compound & space group & theory & result \\
\hline
ZnAuSr & C2/m & r2SCAN & absorptive part of the interband relative permittivity at 3 eV 6.0; absorptive part of the interband relative permittivity at 5 eV 4.8 \\
Tb₂SrO₄ & Pnma & r2SCAN & me*[010] 0.57 m₀; c-axis electron effective mass 0.82 m₀; electron effective mass along a 1.3 m₀ \\
RuMnRbCl₆ & P312 & HSE06 & theoretical minimum vertical gap between the valence and conduction bands 1.97 eV \\
GaCuI₃Cl & P1 & HSE06 & theoretical minimum vertical gap between the valence and conduction bands 3.15 eV; theoretical SOC-corrected band gap 2.97 eV; theoretical lowest direct energy gap with spin–orbit effects 2.98 eV \\
CsSF₅ & P2₁/m & r2SCAN & elastic stiffness C11 13.2 GPa; elastic stiffness C12 11.3 GPa; elastic stiffness C13 9.2 GPa; elastic stiffness C22 19.5 GPa; elastic stiffness C23 8.4 GPa; elastic stiffness C33 24.4 GPa \\
CeCs₃F₆ & Fm3̄m & r2SCAN+U & dE_g/dP 20.2 meV/GPa; theoretical dE_g/d ln V -0.54 eV; theoretical dE_g^dir/d ln V -0.55 eV; d ln M/d ln V -0.01; B 26.8 GPa \\
Ca3(PO4)2 & R-3m & r2SCAN & ΔE(VB1–VB2) 0.00 eV \\
Sc4PtSnO & Cmcm & r2SCAN & Sc 3d orbital occupancy per atom 1.8; barycentre of the filled part of the Sc 3d band referenced to the Fermi energy -2.17 eV; Pt 5d orbital occupancy per atom 9.0; barycentre of the filled part of the Pt 5d band referenced to the Fermi energy -3.41 eV; Sn 5s orbital occupancy per atom 1.4; barycentre of the filled part of the Sn 5s band referenced to the Fermi energy -7.92 eV \\
RbLiHfF6 & P-31c & r2SCAN & Rb 4p orbital occupancy per atom 6.0; occupied Rb 4p band center relative to the valence band maximum -5.83 eV; Hf 5d orbital occupancy per atom 1.5; occupied Hf 5d band center relative to the valence band maximum -1.98 eV; F 2p orbital occupancy per atom 5.6; occupied F 2p band center relative to the valence band maximum -0.93 eV \\
InAgF₅ & Immm & r2SCAN & volumetric mass density 4.71 g/cm3 \\
MoW₂Se₆ & P6̄m2 & r2SCAN+rVV10 shifted to the HSE06 gap & long-wavelength index of refraction 3.44; clamped-ion dielectric permittivity ε(∞) 11.8; n(589 nm) 4.19; long-wavelength Δn 0.716; Δn at 589 nm 1.422; threshold energy for direct absorption of 1 per micrometer 1.91 eV \\
PtSc₃O & Cmcm & r2SCAN & N(EF) with SOC 0.68 per eV per atom; cohesive energy Ec including the spin-orbit interaction 5.90 eV atom⁻¹ \\